Within DFT-PBEsol, a free-standing (100) slab, 0.71 nm thick, of cobalt aluminide [No. 221] (5 atomic layers, both faces Al-terminated, 300 K, current along [010]) (remark: not checked against measurements) is found to have a G_ball/W of 7.56 G₀/nm, a ballistic electrical conductance divided by cross-section area of 0.830 ×10¹⁵ S/m², a ballistic conductance per area normalized to the bulk value of 1.71, a σ/σ_bulk (same constant τ) of 1.70 and a majority-spin ballistic conductance fraction G_maj/(G_maj + G_min) of 72 %.